When the reaction chain-C6* → CCCCC* + C* on Al/Co-terminated CoAl(110) (chain-C6: a chain of bare carbon atoms) is calculated with harmonic transition-state theory on rev-vdW-DF2 (remark: this method missed its lab check on barriers), the log10 of the backward rate constant in s⁻¹ (300 °C, per site at unit coverages) is 0.7.
When one H2 molecule in amorphous-phase GeSe (at one cell's bottleneck, in a ring of 9 Ge and 4 Se atoms, centred 1.89 Å from the nearest atom of the undisturbed glass, closest contact H to Ge 2.56 Å) is calculated with r2SCAN on r2SCAN+rVV10 geometries (remark: not checked against measurements; a learned potential made the glass; a lower path may be missing), the barrier to permeation (highest point of the easiest path through the glass, relative to the free gas) is 0.92 eV and the barrier to diffusion (highest point of the easiest path through the glass, relative to the lowest site) is 0.80 eV.
We ran PBEsol on r2SCAN geometries on Os replacing Pd in Pd$_2$Si (P$\bar{6}$2m, No. 189) (most favorable crystallographically distinct site, rich conditions limited only by the pure elements or spontaneous vacancies, no other intermetallics or compounds included) (remark: not checked against measurements) and found that its solution energy (Pd-rich, Os from bulk Os) is 1.72 eV and its solution energy (Si-rich, Os from bulk Os) is 0.57 eV.
We ran RPBE//r2SCAN+rVV10 on the etch step (*Ge)(*GeH)2GeH + HCl(g) → (*GeH)2GeHCl + *GeH (HCl breaking the Ge-Ge back bond) on H-terminated Ge(110) (one H per surface Ge atom) (1.36 nm² surface cell) (remark: r2SCAN+rVV10 missed its lab check on barriers) and found that its activation barrier (from the adsorbed state) is 2.12 eV, its transition-state energy (relative to the separated reactants) is 2.17 eV, its reverse barrier is 1.92 eV and its overall barrier (largest rise from any state to a later one) is 2.17 eV.